Pt₃Sc₂Ca(101) surface (space group P4/mmm), film thickness 12.4 Å by LDA (remark: doubtful) → mean density of states in a window of roughly ±0.2 eV centred on EF 0.607 states/eV per atom
orthorhombic barium vanadium sulfide(110) surface, film thickness 5.7 Å by HISS (remark: doubtful) → E_vac − E_CBM 3.85 eV
CrMo₂W (space group P4/mmm) by r2SCAN (remark: doubtful) → mean density of states in a window of roughly ±0.2 eV centred on EF 0.512 states/eV per atom, mean Fermi velocity ⟨vF⟩ 4.446 10⁵ m/s
SnZrS₄, ultrathin sheet by LDA → E_vac − E_CBM 5.61 eV
Cu3N (space group Pm-3m), Cr substituting for Cu, 2.08% Cr by HSE06 → calculated largest gap near EF 0.629 eV, calculated HOMO-LUMO energy gap ΔEHL 0.629 eV, total magnetization of the cell 5 μ_B; vs observed: undoped Cu3N (anti-ReO3, Pm-3m): optical gap = 1.92 eV (UV-vis absorption)
BaCu2Ga5 (space group Immm) by r2SCAN → cell parameter a 4.165 angstrom, cell length b 7.118 angstrom, lattice parameter c 10.10 angstrom
Ru2Ge (space group Pnma) by BEEF-vdW → enthalpy of formation -0.09 eV/atom
InScTe₂, (101̄0)-oriented slab, roughly 11 angstroms thick, using the ordered phase's crystallographic axes by MS-B86bl → mean density of states in a window of roughly ±0.2 eV centred on EF 0.295 states/eV per atom
AgPd₁₄Mn (space group P4/mmm) by HSE06 → largest local spin magnetic moment μ_spin 4.457 μ_B
InAu₂Ag₃ (space group P1) by r2SCAN → mean density of states in a window of roughly ±0.4 eV centred on EF 0.281 states/eV per atom, alloy formation enthalpy from the R32 parent compounds Ag₅In and Au₅In -51.06 meV atom⁻¹
CuNa₂F₄(010) surface (space group P2₁/c), film thickness 4.6 Å by LDA (remark: doubtful: it includes the strain energy of another functional's geometry) → surface energy σ 0.58 J m-2
In₂Sr₂O₅(100) surface (space group C2/m), film thickness 9.6 Å by HSE06 → calculated smallest direct gap 3.131 eV
Al₃MnY₃Ge₂(101̄0) surface (space group P6̄2m), film thickness 17.9 Å by r2SCAN (remark: not the ground state; doubtful) → magnetic moment per atom 0.29 μB per atom
RhPdZnAl (space group P4mm), (110) surface, 6.4 Å film by BEEF-vdW → mean density of states in a window of roughly ±0.2 eV centred on EF 0.383 states/eV per atom
Sn₂NbTe₃SSe₂ (space group Cm) by rev-vdW-DF2 → mean density of states in a window of roughly ±0.4 eV centred on EF 0.386 states/eV per atom
PbSn₄Se₅S (space group C2/m) by HSE06 (remark: doubtful: it includes the strain energy of another functional's geometry) → enthalpy of formation -0.37 eV/atom
Al₂SrH₂(112̄0) surface (space group P3̄m1), film thickness 6.8 Å by PBEsol → mean density of states in a window of roughly ±0.2 eV centred on EF 0.516 states/eV per atom
Ca3LaGe2 (space group Pmc21), (110) surface, 12.7 Å film by r2SCAN → average nearest-neighbor distance 2.968 angstrom, film thickness t from the outermost nuclear positions 11.88 angstrom, minimum nearest-neighbour distance 2.832 angstrom
MoPt6Pd (space group P4/mmm) by HSE06 → calculated E_gap 0.00 eV
Zn₂CdSSe₂ (space group I4̄m2), P substituting for Se (P_{Se}), substituted fraction x = 1/10 by PBEsol → ΔE_sub 1.91 eV
Bi2S2Te (space group R-3m), sheet, 2 layers by HISS+SOC → calculated smallest direct gap 0.660 eV
Cu₃Al₅Pt₄Ta₂Ti₂ (space group Fmm2) by r2SCAN → density 10.99 g/cm³, average nearest-neighbor distance 2.625 angstrom, cell parameter a 7.652 angstrom, cell length b 8.138 angstrom, lattice parameter c 15.17 angstrom, mean Al–neighbor distance (12 nearest neighbors) 2.760 angstrom
Al₂RhRu₂Ta (space group P4mm), neutral vacant Al site (Va_{Al}) (next to 5 Al, 4 Rh, 4 Ru and 1 Ta), periodic cell with 48 atoms by r2SCAN → mean density of states in a window of roughly ±0.4 eV centred on EF 0.574 states/eV per atom
dititanium carbide(100) surface (space group Pnma), film thickness 9.9 Å by r2SCAN → vacuum work function 2.56 eV
AgAsO₃(110) surface (space group C2/m), film thickness 12.2 Å by HSE06 → E_vac − E_CBM 4.93 eV
Mo₂NbTaAs₈ (space group Pm) by rSCAN → calculated E_gap 0.00 eV
CuCo (space group P3m1), Ni substituting for Co (Ni_{Co}) (site 5 of 7), 14.3% Ni doping by WC → mean density of states in a window of roughly ±0.4 eV centred on EF 0.789 states/eV per atom, degree of spin polarisation around EF -51.36 %, total magnetization of the cell 10.02 μ_B, largest local spin magnetic moment μ_spin 1.648 μ_B
ordered In₀.₄Al₀.₆Sb(010) surface (space group Imm2), film thickness 11.1 Å by HSE06 → average nearest-neighbor distance 2.707 angstrom, film thickness t from the outermost nuclear positions 9.301 angstrom, minimum nearest-neighbour distance 2.682 angstrom
KTlCdSnTe4 (space group I222) by r2SCAN+SOC → calculated E_gap 1.14 eV
calcium hafnium sulfide(100) surface (space group Pnma), film thickness 10.4 Å by HSE06 → E_vac − E_CBM 4.03 eV
MoTiN(110) surface (space group I4₁md), film thickness 7.4 Å by PBEsol → surface energy σ 2.98 J m-2
SnV₂(101) surface (space group I4/mmm), film thickness 9.1 Å by LDA → magnetic moment per atom 0.00 μB per atom